Formula & Space group & Case & Theory & Remark & Result \\
\hline
In$_3$SeF$_7$ & P3m1 & - & PET-MAD-S 1.6+D3(BJ) (machine-learned potential) & - & elastic constant C$_{44}$ 0.78 GPa; ν$_H$ 0.324 \\
BaCaLaNbO$_6$ & Cm & - & DFT-PBEsol & - & ΔE$_{mix}$ vs. C2/m Ba$_2$LaNbO$_6$ and C2/m Ca$_2$LaNbO$_6$ 11.46 meV per atom \\
Ti-Pt-Pd compound Ti$_5$Pt$_4$Pd & P4/mmm & (110) facet, film 3.9 angstroms in thickness & EAM (force field) & - & γ$_{surf}$ 1.77 J m⁻² \\
lanthanum palladium copper germanide (La$_2$PdCu$_3$Ge$_4$) & P$\bar{4}$m2 & neutral Cu vacancy ($\mathrm{V_{Cu}}$) (5-fold site), 30-site supercell & DFT-r2SCAN & - & mean outward NN displacement Δr around the defect -0.083 Å; max. displacement of host atoms 0.152 Å \\
Sr-Pd-Bi compound SrPd$_5$Bi$_2$ & - & film, in (001) orientation,, ~12 Å thick, indexed on the ordered crystal's axes, outermost Bi replaced by Pb & vdW-DF-cx & - & work function 4.14 eV \\
In8P4As3Sb & Cm & neutral In vacancy (site 3 of 8), 32-atom cell, from the pure elements & DFT (LDA) & doubtful: it includes the strain energy of another functional's geometry & formation energy E$_f$ 3.97 eV \\
MgMnNi2N & P4/mmm & - & DFT-PBEsol & - & DOS within ~0.4 eV of E$_F$ 0.721 states/eV per atom; spin polarization near E$_F$ -7.28 %; shear modulus (VRH average) 87.34 GPa; modulus of elasticity (Hill average) 223.8 GPa; elastic constant C$_{11}$ 294.1 GPa; elastic constant C$_{12}$ 106.1 GPa \\
B2 NiMn & Pm-3m & Ge substituting for Mn, 1 in 16 & DFT-PBEsol & - & DOS within ~0.4 eV of E$_F$ 0.830 states/eV per atom; spin polarization near E$_F$ -39.94 %; cell spin magnetic moment 63.9 Bohr magnetons; largest atomic spin magnetic moment 3.441 Bohr magnetons \\
Mn-Cu-Ga compound MnCuGa & - & film, in (11$\bar{2}$0) orientation,, approx. thickness 8 Å, Ni instead of the outermost Cu & DFT-HSE06 & doubtful & work function 4.30 eV \\
titanium tungsten aluminum carbide (Ti$_2$W$_2$AlC$_3$) & P$\bar{6}$m2 & substitutional Cd on the Al site ($\mathrm{Cd_{Al}}$) (next to 6 Al and 6 W), dopant: Cd, 12.5% & optPBE-vdW & doubtful: the cells may differ in a second way, such as a distortion that only some of them made, so their differences needn't come from the stated change & DOS within ~0.4 eV of E$_F$ 0.470 states/eV per atom \\
YPt5As & P4/mmm & - & SCAN+rVV10 & - & DOS within ~0.4 eV of E$_F$ 0.253 states/eV per atom \\
Ni-Au-Zn compound Ni$_2$AuZn & I$\bar{4}$m2 & (100) facet, film 7.5 angstroms in thickness & BLYP & doubtful: it includes the strain energy of another functional's geometry & γ$_{surf}$ 1.18 J m⁻² \\